Q: What does optPBE-vdW give for a neutral C interstitial defect (Cᵢ) in hexagonal TiCrIr₆ (space group #187) (vs. pure elements, 24 atoms/cell) (remark: doubtful: it includes the strain energy of another functional's geometry)?
A: The formation energy is 2.48 eV.

Task: estimate the HSE result for the (110) surface of BaInP (space group P4/nmm) (9.6 Å film).
Answer: density of states within about 0.2 eV of the Fermi level 0.202 states/eV per atom

Task: estimate the GAM result for the trigonal CoNi₂Ga₆(101̄0) surface (space group #164) (13.8 Å thin film).
Answer: calculated band gap 0.00 eV

Q: What does HISS give for the tetragonal TaFePt₂(100) surface (space group #139) (7.7 Å thin film)?
A: The magnetic moment is 0.82 μB per atom.

Q: What does r2SCAN+SOC give for the (110) surface of CaAuBi (space group F-43m) (19.4 Å film)?
A: The density of states within about 0.2 eV of the Fermi level is 0.179 states/eV per atom.

Task: estimate the MACE-MPA-0 (machine-learned potential) result for monoclinic Sb₃Te₂Se₂ (space group #12).
Answer: bulk modulus 16 GPa

Q: What does HSE give for the (112̄0) facet of hexagonal PbS (lead sulfide) (space group #194) (12.2 Å thin film)?
A: The electron affinity is 3.48 eV.
As measured, PbS (Fm-3m) has an electron affinity of 4.6 eV (300 K).

Task: estimate the r²SCAN result for a neutral N interstitial defect (Nᵢ) in orthorhombic Nb₃W₃Mo₂ (space group #71) (vs. pure elements, 32 atoms/cell).
Answer: formation energy -0.45 eV

Q: What does EAM (force field) give for tetragonal Ta₇Mo (space group #139)?
A: The elastic constant C44 is 88.08 GPa, the Poisson's ratio (Hill average) is 0.338, the longitudinal speed of sound in a polycrystal is 4.282 km/s, the transverse speed of sound in a polycrystal is 2.117 km/s and the elastic Debye temperature is 271.8 K.

Task: estimate the LDA result for Pb replacing Sn (Pb(Sn)) in L12 Pd₃Sn (1 in every 8 substituted) (remark: doubtful: it includes the strain energy of another functional's geometry).
Answer: substitution energy 0.96 eV

Q: What does GGA-PBEsol give for a neutral Al vacancy in Y4Zn3Al (space group Pmmm) (32-atom cell)?
A: The density of states within about 0.4 eV of the Fermi level is 0.866 states/eV per atom.

Task: estimate the GGA-PBEsol result for Sn replacing Sb (Sn(Sb)) (8-fold site) in tetragonal USb₂ (uranium diantimonide) (space group #129) (1 in every 16 substituted).
Answer: lattice constant a 4.254 Å, lattice constant c 8.499 Å, mean distance from the doped site to its 8 nearest neighbours 3.122 Å and change in volume per atom -0.132 %

Task: estimate the GGA-PBEsol result for tetragonal K₂CdGeSe₄ (space group #121).
Answer: volume 26.7 Å³ per atom

Task: estimate the HSEsol result for the (110) surface of RuCo4Al5 (space group P4/mmm) (8.1 Å film).
Answer: work function 4.82 eV

Task: estimate the r2SCAN+rVV10 result for monoclinic Mo₄S₂Te₅Se (space group #6).
Answer: bulk modulus 43 GPa

Q: What does r2SCAN+rVV10 give for Te replacing Cl (Te(Cl)) (site 1 of 3) in monoclinic WCl₄ (tungsten tetrachloride) (space group #12) (1 in every 24 substituted)?
A: The substitution energy is 1.31 eV.

Q: What does AM05 give for a neutral Zr-site vacancy (V(Zr)) in tetragonal ZrNi₄P₂ (space group #136) (vs. pure elements, 28 atoms/cell) (remark: doubtful: it includes the strain energy of another functional's geometry)?
A: The formation energy is 4.06 eV.

Task: estimate the rVV10 result for a 2D form of rhombohedral TeSe₂ (space group #166) (2-layer) (remark: doubtful: the gap is so narrow that the bands may be inverted).
Answer: hole mass (harmonic mean over directions) 0.439 m_e

Task: estimate the GGA-PBEsol result for triclinic CsAg₃F₆ (space group #1).
Answer: calculated widest gap near the Fermi level 1.409 eV and calculated gap between filled and empty levels 0.000 eV

Task: estimate the PET-OMAD-S (machine-learned potential) result for a neutral Sc-site vacancy (V(Sc)) (next to 8 Pd and 6 Sc) in tetragonal Sc₄Pd₃Zn (space group #123) (vs. pure elements, 32 atoms/cell).
Answer: formation energy 2.38 eV

Q: What does GGA-PBEsol give for a (010)-cut slab of VMo₃ (~9 Å thick ({110} of the parent cubic lattice), outermost V replaced by Nb) (remark: doubtful)?
A: The density of states within about 0.2 eV of the Fermi level is 0.755 states/eV per atom.

Task: estimate the r²SCAN result for Mg2HgSe3 (space group Cc) (remark: doubtful).
Answer: hole mass (harmonic mean over directions) 0.506 m_e

Q: What does BEEF-vdW give for Al replacing Ge (Al(Ge)) in tetragonal Sr₂Cu₃Ga₄Ge (space group #115) (1 in every 4 substituted)?
A: The density of states within about 0.4 eV of the Fermi level is 0.401 states/eV per atom.

Task: estimate the HSE result for the rhombohedral HfTaCN(112̄0) surface (space group #166) (4.8 Å thin film).
Answer: work function 3.63 eV

Task: estimate the HISS result for Hf3Al2 (space group P42/mnm).
Answer: density of states within about 0.4 eV of the Fermi level 0.610 states/eV per atom

Task: estimate the LDA result for rhombohedral Al₇GeC₄O₄ (space group #160) (pair arrangement: intermediate) (remark: doubtful: it includes the strain energy of another functional's geometry).
Answer: interaction energy of the pair (negative for attraction) -1.293 eV

Task: estimate the GGA-PBEsol result for the (10-10) surface of ScTi2Zn6 (space group P6/mmm) (6.4 Å film).
Answer: surface energy 1.78 J/m²

Q: What does r²SCAN give for rhombohedral Ba₃Pt₇Cu₂ (space group #166)?
A: The density of states within about 0.4 eV of the Fermi level is 0.404 states/eV per atom.

Task: estimate the r²SCAN result for the orthorhombic Sc₃CoAg₂(010) surface (space group #65) (20.5 Å thin film).
Answer: work function 3.43 eV

Task: estimate the LDA result for Sb2ScBiSe3Te3 (space group Pm) (remark: doubtful: it includes the strain energy of another functional's geometry).
Answer: energy of mixing from Sb2Sc2Se3Te3 and Sb2Bi2Se3Te3 in the R3m structure 5.293 meV/atom

Q: What does r²SCAN give for the neutral La self-interstitial (Laᵢ) in hexagonal LaAg₃Zn₂ (space group #191) (vs. pure elements, 36 atoms/cell) (remark: doubtful: a label or description may not fit the structure that was computed)?
A: The formation energy is 1.79 eV.

Q: What does HSE give for Ga replacing Te (Ga(Te)) in paratellurite (tellurium dioxide) (1 in every 8 substituted) (remark: doubtful: a hybrid seldom loses a moment, so this one has probably kept a false state from its start)?
A: The calculated widest gap near the Fermi level is 3.698 eV, the calculated gap between filled and empty levels is 0.000 eV, the net spin moment of the cell is 0.000 μB and the largest spin moment on one atom is 0.000 μB.
In experiments on undoped TeO2 (P41212), the optical gap is 3.5 eV.